Computed values

According to r2SCAN+rVV10, the reaction Si-CH3 + HBr → Si-Br + CH4 of one molecule with one Si-CH3 bond in OSG (SiCOH) with one methyl group per three Si atoms (modeled as Si30C10O55H30) (bond length 1.84 Å, one bond selected for a low transition-state energy, attacked Si (CN: 3 O, 1 C), leaving C (CN: 3 H, 1 Si) at 111°, 111° and 111° to the Si–C bond, before the molecule comes in) (remark: the glass is a bond-switching model) has a Bader charge of the attacked Si of 3.16 e and a Bader charge of the leaving C of -0.71 e.
According to r2SCAN+rVV10 on rev-vdW-DF2 geometries, an ordered monolayer of the amine C10H6F17N (R-NH2 → RNH2*, R = 1H,1H,2H,2H-perfluorodecyl) on bare Ru(0001) (2.65 molecules per nm², 1 per cell) (remark: this kind of calculation missed its lab check; such changes were mostly too negative) has a change in work function on coating of -1.32 eV.